Computed values

Q: What does r2SCAN give for monticellite (CaMgSiO4) in Pnma, orthorhombic?
A: The formation energy relative to the convex hull is 0.0 meV atom⁻¹, the energy of cohesion is 6.05 eV/atom and the mass density is 3.06 g cm⁻³.
Measurements on it find a density of 3.046 g/cm³ (monticellite, 298 K).

Task: estimate the r2SCAN result for Cu3Ta7O19 in P63/m, hexagonal.
Answer: slope of ω(P) for the highest-energy phonon 4.8 cm-1/GPa, Grüneisen parameter γi of the highest-wavenumber mode 1.04, minimum mode Grüneisen parameter γ_min (ω ≥ 50 cm-1) -1.87 and bulk modulus (K) 215 GPa

Task: estimate the r2SCAN+SOC result for CuAlTeS in I212121, orthorhombic (remark: The undoped crystal's own electrons and holes change the coefficient by 10 μV/K or more up to 10¹⁸ per cm³ at 900 K, and the second set's often at heavier doping and lower temperature too. Those values hang on the gap, and on giving electrons and holes the same relaxation time. r2SCAN usually makes a gap too narrow. HSE06 gives these bands a gap of 1.65 eV).
Answer: undoped electrical conductivity over relaxation time at 600 K 8.9e-05 ×10¹⁸ per Ω m s and undoped electrical conductivity over relaxation time at 900 K 0.0073 ×10¹⁸ per Ω m s

Task: estimate the r2SCAN+U result for CaMg30VO32 in P4/mmm, tetragonal (T = 600 K).
Answer: third- to second-order force ratio F3/F2 in percent at classical thermal displacements 17 and percent 4-phonon contribution to τ⁻¹ of heat-carrying phonons 7

Q: What does r2SCAN give for CuMnHfS4 in Imma, orthorhombic (T = 600 K)?
A: The third- to second-order force ratio F3/F2 in percent at classical thermal displacements is 29, the percent 4-phonon contribution to τ⁻¹ of heat-carrying phonons is 19 and the Wigner coherence term as a percentage of total κL is 15.

Q: What does r2SCAN and r2SCAN+rVV10 give for K2SmP2S7 in C2, monoclinic?
A: The maximum polar-mode LO frequency ωLO is 648 cm⁻¹.

Task: estimate the r2SCAN result for V2P in Pnma, orthorhombic.
Answer: mean coefficient of linear thermal expansion at 1000 K 9.5 ppm/°C

Task: estimate the r2SCAN result for alpha-ZnP2 (remark: without LO-TO splitting).
Answer: top zone-centre optical mode 481 cm⁻¹